DFT results

With r²SCAN+rVV10, we obtain for CdAs4 (P41212) a magnetic moment of 0.00 μB per atom.
Calculations on HfIn6YO12 (No. 148) with r2SCAN yield a magnetic moment of 0.00 μB per atom.
With r2SCAN, we obtain for SnCaSrSiO4I2 (No. 2) a magnetic moment of 0.00 μB per atom.
With r²SCAN+rVV10, we obtain for Mn9Lu7Te32 (No. 99) a magnetic moment of 0.10 μB per atom.
Calculations on Na2TlW2Mo2O12 (P42/nnm) with r2SCAN yield a magnetic moment of 0.00 μB per atom.
With HSE06, we obtain for Cu2SiTe3 (No. 62) a magnetic moment of 0.00 μB per atom.
Calculations on NiTbC2 (No. 38) with r2SCAN (remark: 4f moments left out) yield a magnetic moment of 0.00 μB per atom.
Calculations on ZnGa4Se5 (P-3m1) with HSE06+D3 yield a magnetic moment of 0.00 μB per atom.
Calculations on InNb3N (No. 63) with r2SCAN yield a magnetic moment of 0.00 μB per atom.
Calculations on Pt2Ag5H4 (P4/mmm) with r²SCAN+D4 yield a magnetic moment of 0.00 μB per atom.
Calculations on NbTi4N5 (No. 12) with r2SCAN yield a magnetic moment of 0.00 μB per atom.
With HSE06+D3, we obtain for PtNa2Te2 (No. 71) a magnetic moment of 0.00 μB per atom.
Calculations on BeZn5Se4Br4 (No. 111) with HSE06 yield a magnetic moment of 0.00 μB per atom.
Calculations on Na7Ca2Pd (P4/mmm) with r2SCAN yield a magnetic moment of 0.00 μB per atom.
With r2SCAN, we obtain for Os3ReBaSi4 (No. 8) a magnetic moment of 0.00 μB per atom.
With r2SCAN, we obtain for Ag7Ti3C2 (No. 164) a magnetic moment of 0.00 μB per atom.
Calculations on SrCs3SiS4I (No. 4) with r2SCAN yield a magnetic moment of 0.00 μB per atom.
With PBE0, we obtain for BiBO3 (P21/c) a magnetic moment of 0.00 μB per atom.
Calculations on Sc5SiSe4 (No. 87) with r2SCAN yield a magnetic moment of 0.00 μB per atom.
With r²SCAN+U, we obtain for Ta2SnCoO8 (No. 63) a magnetic moment of 0.00 μB per atom.
Calculations on MoSiSe2S2 (P3m1) with rev-vdW-DF2 yield a magnetic moment of 0.00 μB per atom.
Calculations on Ta5TmB12 (No. 47) with r2SCAN (remark: 4f moments left out) yield a magnetic moment of 0.00 μB per atom.
Calculations on cubic lanthanum dihydride with r2SCAN yield a magnetic moment of 0.00 μB per atom.
With r²SCAN+D4, we obtain for PaNTe (No. 129) a magnetic moment of 0.00 μB per atom.